Calculated properties

We ran HSE06 hybrid DFT on In on Si's site next to a vacancy of Si in diamond cubic Si in Fd-3m (charge -1, spin 1, about D3d symmetry, nucleus: Si with 3 Si at 2.35 to 2.39 Å and 1 In at 2.83 Å, with the most spin, mean of 6 alike) (remark: the isotropic part lacks core polarization) and found that its eigenvalue of A(²⁹Si) closest to zero is -85.0 MHz, its median-magnitude eigenvalue of A(²⁹Si) is -85.2 MHz and its largest-magnitude principal value of the ²⁹Si hyperfine tensor is -119 MHz.